First-principles data

Crystal & Case & Functional & Remark & D_0 [eV] \\
\hline
gas-phase dissociation nPrSH → CH3CH2CHSH + H & parent molecule: 1-propanethiol & ωB97M-V//ωB97X-D3(BJ) & not checked against measurements & 3.97 \\
IrO₂ → IrO + O (gas phase) & - & B2GP-PLYP-D3(BJ)//ωB97X-D3(BJ) & not checked against measurements; includes a large, rough spin-orbit shift; a ground state's spin is unsure & 5.77 \\
gas-phase dissociation CMe4 → CH2tBu + H & parent molecule: neopentane & r²SCAN-D4//ωB97X-D3(BJ) & not checked against measurements & 4.12 \\
the gas-phase dissociation Ti(OMe)4(OH2) → Ti(OMe)3(OH2) + OCH3 & - & r²SCAN-D4//ωB97X-D3(BJ) & not checked against measurements & 4.06 \\